Calculated properties

With HSE, we obtain for a Si vacancy near the 4H-SiC/nitrided SiO₂ interface, polar faces (5.8 Å into the 4H-SiC from interface 1, the Si face, (0001), of 4H-SiC against nitrided SiO2, at a site bonded to 4 C) (remark: one site in one model; one charge is only metastable; this method missed its lab check) a transition level above valence band of 4H-SiC (-2/-3) of 3.45 eV, a transition level below conduction band of 4H-SiC (-2/-3) of -0.32 eV, a transition level above valence band of amorphous SiO2 (-2/-3) of 5.95 eV and a transition level below conduction band of amorphous SiO2 (-2/-3) of 1.53 eV.